With HISS, we obtain for a Li atom occupying a Cu lattice site in chalcopyrite copper aluminum disulfide (1 in 10) a calculated largest gap near EF of 3.722 eV and a calculated HOMO-LUMO energy gap ΔEHL of 3.722 eV. Experimentally, undoped CuAlS2 (I-42d) has a band gap of 3.45 eV.

With DFT-PBEsol, we obtain for a (010)-oriented surface of monoclinic Sr2AgGe2 (C2/m) (9.3 Å film) a workfunction of 3.13 eV.

Calculations on the (100) surface of SrPdAgAs2 (P4/nmm) (8.8 Å film) with DFT-r2SCAN yield a workfunction of 4.04 eV.

With MACE-MPA-0 (machine-learned potential), we obtain for orthorhombic Mn2Fe2Pd3 (Imm2) a formation energy of 0.02 eV/atom.

Calculations on a Bi atom occupying a S lattice site (site 2 of 3) in monoclinic titanium trisulfide (P2_1/m) (1 in 24) with SCAN+rVV10 (remark: doubtful: the cell isn't fully relaxed) yield a net μ_spin per cell of 1.077 μ_B and a max. atomic spin moment ms of 0.236 μ_B.

Calculations on a neutral Zn vacancy (5-fold site) in tetragonal Ca2Zn3Ga4Sn (P-4m2) (30-atom cell) with EV93 yield a N(E) within ~0.4 eV of EF of 0.310 states/eV per atom.

Calculations on a C atom occupying a Se lattice site in zincblende zinc selenide (F-43m) (25% C) with DFT-r2SCAN yield an a of 5.388 Å, an average of the 4 shortest interatomic distances from the doping site of 1.998 Å and a change in cell volume per atom of -13.99 %.

Calculations on rhombohedral Zn11CdS2Se10 (R3) (far pair) with DFT-HSE06 (remark: doubtful: the reference from which the result counts may be unsound) yield a pair interaction energy (negative = attractive) of 0.044 eV.